| crystal | space group | theory | energy of formation [eV per atom] |
|---|---|---|---|
| Sr2CdTeO6 | C2/m, #12 | GGA-PBEsol | -2.02 |